Computed values

clean TiN(100) versus amorphous SiO2 with a surface OH density of 4.1 per nm², initial uptake of bis(cyclopentadienyl)dihydridomolybdenum after the inhibitor aniline (100 Pa; a layer with a one-molecule gap in each cell wherever it stays), precursor gas at 10 Pa; transition-state theory on rev-vdW-DF2//r2SCAN+rVV10 (no better than guessing on published processes) (remark: this method missed its lab check on sticking probabilities; first steps on ideal surfaces, not a film's selectivity; one patch of a glass that a learned potential made; the limits are for a further step that takes 1 s or no time; the slab has a lower form; this approach missed its lab check on selectivity; uptake on SiO2 may be too high; uptake on TiN(100) is rough); lower bound on log10 of the TiN(100):SiO2 uptake-rate ratio at 150 °C: -38.9; lower bound on log10 of the TiN(100):SiO2 uptake-rate ratio at 250 °C: -31.5; upper limit of log10 of the uptake rate on TiN(100) over that on SiO2 at 150 °C: -35.9; upper limit of log10 of the uptake rate on TiN(100) over that on SiO2 at 250 °C: -29.1